Simulation summary

According to r2SCAN, Ti4NbIn3 (I4/mmm) has a Fermi velocity (RMS average) of 2.37 10⁵ m/s, a plasma frequency along the a axis of 2.15 eV, a plasma frequency ωp along b of 2.15 eV and an unscreened plasma frequency along c of 1.48 eV.

At the r2SCAN level, Au3In (Pmmn) shows a Fermi velocity (RMS average) of 12.75 10⁵ m/s, a plasma frequency along the a axis of 8.86 eV, a plasma frequency ωp along b of 7.77 eV and an unscreened plasma frequency along c of 7.68 eV.

At the r2SCAN level, Hf2MoIr (Fm-3m) shows a Fermi velocity (RMS average) of 4.02 10⁵ m/s, a plasma frequency along the a axis of 5.36 eV, a plasma frequency ωp along b of 5.36 eV and an unscreened plasma frequency along c of 5.36 eV.

At the r2SCAN level, Ba2PbBiO6 (C2/m) shows a Fermi velocity (RMS average) of 8.95 10⁵ m/s, a plasma frequency along the a axis of 3.38 eV, a plasma frequency ωp along b of 3.53 eV and an unscreened plasma frequency along c of 3.37 eV.

At the r2SCAN level, SrPd2Zn2 (I4/mmm) shows a Fermi velocity (RMS average) of 6.37 10⁵ m/s, a plasma frequency along the a axis of 4.64 eV, a plasma frequency ωp along b of 4.64 eV and an unscreened plasma frequency along c of 3.53 eV.

At the r2SCAN level, SrPd (Cmcm) shows a Fermi velocity (RMS average) of 4.03 10⁵ m/s, a plasma frequency along the a axis of 1.84 eV, a plasma frequency ωp along b of 1.88 eV and an unscreened plasma frequency along c of 2.15 eV.

According to r2SCAN, Zr2Ni2In (P4/mbm) has a Fermi velocity (RMS average) of 3.72 10⁵ m/s.

At the r2SCAN level, SrRhBi (P21/c) shows a Fermi velocity (RMS average) of 3.86 10⁵ m/s, a plasma frequency along the a axis of 2.27 eV, a plasma frequency ωp along b of 1.92 eV and an unscreened plasma frequency along c of 1.82 eV.